Crystal	Space group	Case	Method	Remark	Result
platinum nickel germanide PtNiGe2	Pmn21, #31	+3% [001] uniaxial strain, lateral dimensions fixed	PBEsol	doubtful: it includes the strain energy of another functional's geometry	energy relative to the unstrained cell 22.72 meV/atom
sodium lithium iridium oxide NaLiIr2O4	P2/m, #10	+1.2% equibiaxial strain in (010)	SevenNet-0 (machine-learned potential)	-	energy relative to the unstrained cell 1.101 meV/atom; mean in-plane stress, positive in tension 1.254 GPa
scandium aluminum nitride Sc3Al2N5	Immm, #71	+0.5% equibiaxial strain in (001)	PET-OMat-S (machine-learned potential)	-	energy relative to the unstrained cell 0.775 meV/atom; mean in-plane stress, positive in tension 2.377 GPa
hafnium zirconium selenide HfZrSe4	I-4m2, #119	uniaxial [001] strain of -1.5%	PBEsol	-	energy relative to the unstrained cell 0.664 meV/atom; uniaxial stress, positive in tension -0.592 GPa
Ru2Rh intermetallic	Cmcm, #63	uniaxial [100] strain of -2.4%	PET-OMat-S (machine-learned potential)	-	energy relative to the unstrained cell 11.12 meV/atom; uniaxial stress, positive in tension -11.06 GPa
manganese diboride	P6/mmm, #191	-3.6% equibiaxial strain in (11-20)	r2SCAN	not the ground state; doubtful	energy relative to the unstrained cell 21.19 meV/atom; mean in-plane stress, positive in tension -12.08 GPa
Ir2Pd intermetallic	I4/mmm, #139	-3% [001] uniaxial strain, lateral dimensions fixed	PET-OMAD-S (machine-learned potential)	-	energy relative to the unstrained cell 18.33 meV/atom; uniaxial stress, positive in tension -14.40 GPa
HfWCSi	R3m	-2% uniaxial strain along [1-100]	MACE-MPA-0 (machine-learned potential)	-	energy relative to the unstrained cell 3.736 meV/atom; uniaxial stress, positive in tension -4.259 GPa
scandium indium nitride Sc5InN6	Cmmm, #65	-3% equibiaxial strain in (001)	PBEsol	-	energy relative to the unstrained cell 31.86 meV/atom; mean in-plane stress, positive in tension -15.88 GPa
Mg3ZnO4	Pm-3m	+0.8% biaxial strain in the (001) plane	PBE	-	energy relative to the unstrained cell 0.938 meV/atom; mean in-plane stress, positive in tension 2.122 GPa
sinoite (disilicon dinitride oxide)	-	-3.6% equibiaxial strain in (010)	PBEsol	-	energy relative to the unstrained cell 30.99 meV/atom; mean in-plane stress, positive in tension -11.26 GPa
InTlSSe	P4/mmm, #123	+2.4% equibiaxial strain in (100)	PET-MAD-S 1.6 (machine-learned potential)	-	energy relative to the unstrained cell 6.654 meV/atom; mean in-plane stress, positive in tension 1.750 GPa
AuInO3	C2/c	-2% biaxial strain in the (010) plane	PET-MAD-S 1.6 (machine-learned potential)	-	energy relative to the unstrained cell 7.124 meV/atom; mean in-plane stress, positive in tension -4.452 GPa
Na3SbS4	I-43m	+4.5% shear strain between [001] and [110]	MACE-MPA-0+D3(BJ) (machine-learned potential)	-	energy relative to the unstrained cell 0.805 meV/atom; shear stress 0.255 GPa
TaW3GeSi7	Cm	+1.5% uniaxial strain along [010]	PET-OMAD-S (machine-learned potential)	-	energy relative to the unstrained cell 2.787 meV/atom; uniaxial stress, positive in tension 4.336 GPa
Zr5CuPb3 intermetallic	P63/mcm, #193	+1% biaxial (0001) strain at constant perpendicular cell length	EAM (force field)	doubtful: it relaxed to a cell whose proportions differ from the given one's by over 8%	energy relative to the unstrained cell 2.296 meV/atom; mean in-plane stress, positive in tension 1.363 GPa
Pd2GeSi	Pmc21, #26	sheared by +3.6% between the [001] and [100] axes	PET-MAD-S 1.6 (machine-learned potential)	-	energy relative to the unstrained cell 4.207 meV/atom; shear stress 2.458 GPa
lead tin sulfide Pb3SnS4	P4/mmm, #123	+1.6% equibiaxial strain in (110)	LDA	-	energy relative to the unstrained cell 6.164 meV/atom; mean in-plane stress, positive in tension 2.429 GPa
Hg4Se3S	P-43m, #215	+2.4% equibiaxial strain in (001)	PBE+D3(BJ)	-	energy relative to the unstrained cell 2.969 meV/atom; mean in-plane stress, positive in tension 0.704 GPa
Zr2GeSiO8	P3, #143	uniaxial [11-20] strain of +0.75%	rigid-ion Morse (force field)	-	energy relative to the unstrained cell 0.192 meV/atom; uniaxial stress, positive in tension 0.330 GPa
MoReS4	-	sheet, +3% biaxial strain in its plane	MACE-MPA-0 (machine-learned potential)	-	energy relative to the unstrained cell 32.37 meV/atom; mean in-plane stress, positive in tension 5.354 N/m
scandium aluminum gallium oxide ScAlGa6O12	P1, #1	+1.5% equibiaxial strain in (001)	PET-MAD-S 1.6 (machine-learned potential)	-	energy relative to the unstrained cell 4.601 meV/atom; mean in-plane stress, positive in tension 4.489 GPa
Li4OI2	-	freestanding sheet, under an in-plane biaxial strain of +0.75%	PET-OMAD-S (machine-learned potential)	-	energy relative to the unstrained cell 0.474 meV/atom; mean in-plane stress, positive in tension 0.440 N/m
scandium indium gallium nitride ScInGaN3	P3m1, #156	-2.4% biaxial (10-10) strain at constant perpendicular cell length	PET-OMAD-S (machine-learned potential)	-	energy relative to the unstrained cell 19.58 meV/atom; mean in-plane stress, positive in tension -12.64 GPa